compound & space group & case & method & remark & result \\
\hline
NdRh2Si2 & I4/mmm & (101) surface, ending in half a plane of Nd over Rh & DFT-r2SCAN & - & azimuthally averaged tensile surface stress 1.0 N/m \\
YWN3 & P21/m & interstitial N & DFT-HSE06 & further charges may be stable & (+3/+1) level relative to the valence band maximum 1.00 eV; (+3/+1) level's depth below the conduction band minimum 1.39 eV; (+1/-1) level relative to the valence band maximum 1.32 eV; (+1/-1) level's depth below the conduction band minimum 1.06 eV; (-1/-3) level relative to the valence band maximum 2.32 eV; (-1/-3) level's depth below the conduction band minimum 0.06 eV \\